crystal & symmetry & method & result \\
\hline
monoclinic HgH$_2$S & C2/m & r2SCAN + SOC & valence-band spin splitting Δ$_v$ 0.00 meV; linear-in-k valence-band spin-splitting parameter 0.00 eV Å; CB spin splitting 0.00 meV; spin-splitting parameter α of the conduction band 0.00 eV Å \\
orthorhombic Nb$_2$Sb$_2$S$_7$ & Imm2 & r2SCAN + SOC & valence-band spin splitting Δ$_v$ 24 meV; CB spin splitting 0.00 meV; spin-splitting parameter α of the conduction band 0.12 eV Å \\
6H-ZnS & - & r2SCAN + SOC & valence-band spin splitting Δ$_v$ 0.00 meV; CB spin splitting 0.00 meV \\
Na2ZnB2O5 & C2/c & r2SCAN + SOC & valence-band spin splitting Δ$_v$ 0.00 meV; linear-in-k valence-band spin-splitting parameter 0.00 eV Å; CB spin splitting 0.00 meV; spin-splitting parameter α of the conduction band 0.00 eV Å \\
orthorhombic GeTe & Cmcm & r2SCAN + SOC & valence-band spin splitting Δ$_v$ 0.00 meV; linear-in-k valence-band spin-splitting parameter 0.00 eV Å; CB spin splitting 0.00 meV; spin-splitting parameter α of the conduction band 0.00 eV Å \\
triclinic ZnInAlTe$_3$Se & P1 & r2SCAN + SOC & valence-band spin splitting Δ$_v$ 17 meV; linear-in-k valence-band spin-splitting parameter 0.54 eV Å; CB spin splitting 9 meV; spin-splitting parameter α of the conduction band 0.25 eV Å \\
tetragonal SrSnTa$_2$O$_7$ & I$\bar{4}$m2 & r2SCAN + SOC & valence-band spin splitting Δ$_v$ 1 meV; CB spin splitting 0.00 meV \\
orthorhombic CdBeO$_2$ & Pna2$_1$ & r2SCAN + SOC & valence-band spin splitting Δ$_v$ 0.00 meV; CB spin splitting 0.00 meV \\
monoclinic MgWTe$_3$O$_{12}$ & P2 & r2SCAN + SOC & valence-band spin splitting Δ$_v$ 12 meV; CB spin splitting 12 meV; spin-splitting parameter α of the conduction band 0.19 eV Å \\
trigonal Ba$_4$Nb$_2$O$_9$ & P$\bar{3}$m1 & r2SCAN + SOC & valence-band spin splitting Δ$_v$ 0.00 meV; linear-in-k valence-band spin-splitting parameter 0.00 eV Å; CB spin splitting 0.00 meV; spin-splitting parameter α of the conduction band 0.00 eV Å \\
triclinic C$_8$H$_{12}$BiCu$_2$I$_5$N$_4$ & P$\bar{1}$ & r2SCAN + SOC & valence-band spin splitting Δ$_v$ 0.00 meV; linear-in-k valence-band spin-splitting parameter 0.00 eV Å; CB spin splitting 0.00 meV; spin-splitting parameter α of the conduction band 0.00 eV Å \\
freieslebenite AgPbSbS$_3$ & - & r2SCAN + SOC & valence-band spin splitting Δ$_v$ 0.00 meV; linear-in-k valence-band spin-splitting parameter 0.00 eV Å; CB spin splitting 0.00 meV; spin-splitting parameter α of the conduction band 0.00 eV Å \\
monoclinic Cs$_2$CaThTe$_4$ & P2/m & r2SCAN + SOC & valence-band spin splitting Δ$_v$ 0.00 meV; linear-in-k valence-band spin-splitting parameter 0.00 eV Å; CB spin splitting 0.00 meV; spin-splitting parameter α of the conduction band 0.00 eV Å \\
monoclinic Co$_{2}$HfSb$_{2}$Ti & Pm & r2SCAN + SOC & valence-band spin splitting Δ$_v$ 0.00 meV; linear-in-k valence-band spin-splitting parameter 0.08 eV Å; CB spin splitting 0.00 meV; spin-splitting parameter α of the conduction band 0.06 eV Å \\
CsTl3In2Cl6 & C2/m & r2SCAN + SOC & valence-band spin splitting Δ$_v$ 0.00 meV; linear-in-k valence-band spin-splitting parameter 0.00 eV Å; CB spin splitting 0.00 meV; spin-splitting parameter α of the conduction band 0.00 eV Å \\
orthorhombic Ba$_5$(BO$_3$)$_3$(CN) & C222$_1$ & r2SCAN + SOC & valence-band spin splitting Δ$_v$ 0.00 meV; CB spin splitting 16 meV \\